Computed values

NbMoY2Si2 (space group #115) / DFT (r2SCAN) (remark: doubtful: the cells may be in different spin or electronic states, so their differences needn't come from the stated change) / intraband plasma frequency ω_p (isotropic average): 3.619 eV / free-carrier plasma energy in the ab plane: 4.057 eV / c-axis Drude plasma frequency: 2.525 eV / ρ_0λ averaged over transport directions: 20.06 10⁻¹⁶ Ω m² / bulk resistivity × MFP, basal plane: 16.52 10⁻¹⁶ Ω m² / c-axis resistivity–mean free path product: 35.10 10⁻¹⁶ Ω m²
La3AlO (space group Pm-3m) / DFT (r2SCAN) / intraband plasma frequency ω_p (isotropic average): 3.857 eV / ρ_0λ averaged over transport directions: 18.78 10⁻¹⁶ Ω m²
SrGaSn3 (space group I4mm) / DFT (PBEsol) / intraband plasma frequency ω_p (isotropic average): 6.172 eV / free-carrier plasma energy in the ab plane: 7.367 eV / c-axis Drude plasma frequency: 2.391 eV / ρ_0λ averaged over transport directions: 13.86 10⁻¹⁶ Ω m² / bulk resistivity × MFP, basal plane: 10.11 10⁻¹⁶ Ω m² / c-axis resistivity–mean free path product: 53.84 10⁻¹⁶ Ω m²
strontium disilicide (SrSi2) (space group #186) / DFT (PBEsol) (remark: doubtful: two programs disagree under PBEsol) / intraband plasma frequency ω_p (isotropic average): 2.380 eV
InCu2Au2 (space group #12) / DFT (PBEsol) (remark: doubtful) / intraband plasma frequency ω_p (isotropic average): 8.077 eV
Al4NbZr (space group #216) / DFT (PBEsol) / intraband plasma frequency ω_p (isotropic average): 3.846 eV / ρ_0λ averaged over transport directions: 17.67 10⁻¹⁶ Ω m² / Poisson's ratio (Voigt–Reuss–Hill average): 0.209 / polycrystalline longitudinal elastic wave velocity v_l: 7.287 km s⁻¹ / isotropic aggregate V_S: 4.417 km s⁻¹ / θ_D^el: 571.7 K
Al2GaN2P (space group #156), -0.75% strain applied along the [11-20] axis / DFT (PBEsol) (remark: doubtful) / intraband plasma frequency ω_p (isotropic average): 2.382 eV
Ni3IrY2 (space group #166) / DFT (r2SCAN) (remark: doubtful) / intraband plasma frequency ω_p (isotropic average): 3.646 eV / free-carrier plasma energy in the ab plane: 3.643 eV / c-axis Drude plasma frequency: 3.651 eV
Rh3Zr2Y (space group #123) / DFT (r2SCAN) / intraband plasma frequency ω_p (isotropic average): 5.216 eV / free-carrier plasma energy in the ab plane: 5.356 eV / c-axis Drude plasma frequency: 4.925 eV / ρ_0λ averaged over transport directions: 9.413 10⁻¹⁶ Ω m² / bulk resistivity × MFP, basal plane: 9.023 10⁻¹⁶ Ω m² / c-axis resistivity–mean free path product: 10.30 10⁻¹⁶ Ω m²
Zn3Au2Ni (space group #123) / DFT (PBEsol) (remark: doubtful) / intraband plasma frequency ω_p (isotropic average): 7.539 eV / free-carrier plasma energy in the ab plane: 7.868 eV
NiLi (space group #166) / DFT (r2SCAN) / intraband plasma frequency ω_p (isotropic average): 4.301 eV / free-carrier plasma energy in the ab plane: 5.207 eV / c-axis Drude plasma frequency: 1.131 eV / ρ_0λ averaged over transport directions: 13.36 10⁻¹⁶ Ω m² / bulk resistivity × MFP, basal plane: 9.412 10⁻¹⁶ Ω m² / c-axis resistivity–mean free path product: 82.50 10⁻¹⁶ Ω m²
PdPt4La (space group #216) / DFT (PBEsol) / intraband plasma frequency ω_p (isotropic average): 3.866 eV / ρ_0λ averaged over transport directions: 17.43 10⁻¹⁶ Ω m² / Poisson's ratio (Voigt–Reuss–Hill average): 0.325 / polycrystalline longitudinal elastic wave velocity v_l: 4.268 km s⁻¹ / isotropic aggregate V_S: 2.175 km s⁻¹ / θ_D^el: 278.0 K